Calculated properties

compound & case & functional & remark & Co 2p3/2 chemical shift referenced to the substrate's own Co 2p3/2 line [eV] & initial-state component of the Co 2p3/2 binding energy shift with respect to the substrate line [eV] & Co 2p3/2 core-level shift from the substrate line (final-state part only) [eV] \\
\hline
bare (0001)-oriented cobalt surface & surface Co atom (bonded to 9 Co, and to N of the adsorbate; 0.1 Å above the adsorbate-free surface's top heavy atom) beside intact adsorbed aniline, surface coverage 1.19 nm⁻² & r²SCAN ΔSCF on r²SCAN+rVV10 geometries & its lab check passed, but had no case like this; about the mean of a spin-split line & -0.09 & -0.13 & 0.04 \\
CoSi2(111) without adsorbates, its outer trilayer consisting of one Co plane between two Si planes & surface Co atom (bonded to 7 Si, and to Ge of the adsorbate; 0.5 Å below the adsorbate-free surface's top heavy atom) beside reacted GeH4 (split into GeH2 (on Co and Si) and 2 × H (on Si)), surface coverage 0.91 nm⁻² & r²SCAN ΔSCF on r²SCAN+rVV10 geometries & its lab check passed, but had no case like this; other products may be lower & 0.10 & 0.14 & -0.04 \\